Simulation summary

| Crystal | Symmetry | System | Method | Phonon frequency below which 50% of the heat is carried for a grain size of 100 nm [cm-1] | Phonon frequency below which 90% of the heat is carried for a grain size of 100 nm [cm-1] |
|---|---|---|---|---|---|
| CrSbS4 | C2/m | at 300 K | r2SCAN+rVV10 | 92 | 172 |
| BaSr5Te6 | C2/m | at 300 K | r2SCAN+rVV10 | 59 | 90 |
| CdI2-type SiS2 | P-3m1 | at 600 K | r2SCAN+rVV10 | 155 | 307 |
| Ca3MgFe2(CO3)6 | P-1 | calculated at 600 K | r2SCAN+U | 87 | 217 |
| Cu3MgFe2O8 | R-3m | calculated at 600 K | r2SCAN+U | 101 | 238 |
| Ba2MgSbAs | Cmc21 | at 300 K | r2SCAN+rVV10 | 37 | 85 |
| Sr2FePtO6 | P2_1/c | calculated at 300 K | r2SCAN+U | 70 | 220 |
| Cr2O(PO4) | C2/c | calculated at 600 K | r2SCAN+U | 125 | 347 |
| Cu2HgSiSe2S2 | C2 | calculated at 300 K | DFT-r2SCAN | 33 | 88 |
| RhTe6I3 | R-3c | calculated at 300 K | r2SCAN+rVV10 | 38 | 128 |
| BaZn2As2 | Fddd | calculated at 300 K | r2SCAN+rVV10 | 44 | 114 |
| MgZnV4O10 | Amm2 | at 300 K | r2SCAN+U | 90 | 516 |